Calculated properties

Crystal  Space group  System  Theory  Result  measured
Ge2Te  P-3m1  -  r²SCAN+rVV10  computed band gap 0.00 eV  -
Na₂PdH₆  Fm3̄m  -  r2SCAN  formation energy -0.24 eV/atom  -
kyawthuite (BiSbO₄)  -  -  r²SCANh  computed band gap 4.31 eV  -
Tl7Ga2Cl11  P1  -  PBE  density 4.33 g/cm³; energy above competing phases 3 meV/atom; cohesive energy 2.83 eV/atom  -
Ba6Fe3Ge5Po5  R-3m  -  r2SCAN  density 6.22 g/cm³; energy above competing phases 34 meV/atom; cohesive energy 4.04 eV/atom; states at Fermi level 0.20 per eV per atom  -
chalcopyrite CdGeP2  I-42d  -  HSEsol  computed least direct gap 1.77 eV; density 4.69 g/cm³; energy above competing phases -16 meV/atom  band gap = 1.8 eV (chalcopyrite, 298 K), density = 4.48 g/cm³ (chalcopyrite)
Al2CrTe4  I4/m  -  r2SCAN  shear modulus 18 GPa; Young's modulus 41 GPa  -
Li2MnTiO4  I-4m2  -  r²SCAN+U  formation energy -2.59 eV/atom  -
Li4CoO4  Cmcm  -  r2SCAN  volume 9.6 Å³/atom  -
ScWRe₂B₂  P6̄2m  no spin  r2SCAN  shear modulus 159 GPa; Young's modulus 402 GPa  -
Y₂MnCo₃  C2/c  -  r2SCAN  magnetic moment 1.03 μB/atom  -
CsPbBr3  P63/mmc  -  HSE06  computed band gap 3.05 eV  -